4H-silicon carbide, Pt_i center, energetically preferred configuration in each charge state; r2SCAN meta-GGA (remark: not checked against measurements); lowest principal value of the elastic dipole (positive if it expands the crystal) (charge +2, Fermi level at the valence band top): 22.2 eV; middle principal value of the elastic dipole (positive if it expands the crystal) (charge +2, Fermi level at the valence band top): 34.2 eV; highest principal value of the elastic dipole (positive if it expands the crystal) (charge +2, Fermi level at the valence band top): 35.8 eV